Computed values

a-Hf0.5Zr0.5O2-coated a-SiO2, Hf atom (bonded to 7 O at 2.10 to 2.31 Å; 3.0 Å into the amorphous Hf0.5Zr0.5O2 from the interface) in a stack
functional: HSE06
remark: one small model of the interface
intrinsic-atomic-orbital (IAO) charge of Hf (ground state): 1.57 e

layer of (001)-oriented m-HfO2 with an amorphous SiO2 underlayer, Hf atom (bonded to 8 O at 2.02 to 2.52 Å; 2.3 Å from the defect's centre; 1.1 Å into the monoclinic HfO2 from the interface) at an O vacancy (charge +2; 1.8 Å into the monoclinic HfO2 from the interface) in a stack
functional: HSE06
remark: one small model of the interface; atoms move off their sites
intrinsic-atomic-orbital (IAO) charge of Hf (ground state): 1.67 e